First-principles data

MgPdCu2AgBi [Cm] | DFT (r2SCAN) | volume: 17 Å³ per atom
BaNi3P7 [R3m], no spin | DFT (r2SCAN) | volume: 19 Å³ per atom
MgBe3Se4 (magnesium beryllium selenide) [I-42m] | r²SCAN+rVV10 | volume: 19 Å³ per atom
MgGaF3 (magnesium gallium fluoride) [P4mm] | DFT (r2SCAN) | volume: 13 Å³ per atom
Fe10Co3Si11 [P3] | DFT (r2SCAN) | volume: 11 Å³ per atom
AlGeSe [R-3m] | r²SCAN+rVV10 | volume: 24 Å³ per atom
Ba3BN3 [P63/m] | DFT (r2SCAN) | volume: 22 Å³ per atom
Lu3Au3Sb4 (lutetium gold antimonide) [I-43d] | r²SCAN+rVV10 | volume: 23 Å³ per atom